First-principles data

ordered GaTe<sub>0.5</sub>Se<sub>0.5</sub>, 2D slab, uniaxial strain of +1% parallel to the shortest primitive vector | r2SCAN (remark: doubtful) | ionization energy 5.88 eV